DFT results

According to r²SCAN, Ti2Ga5Ge [P4/nmm] has a B0 of 112 GPa.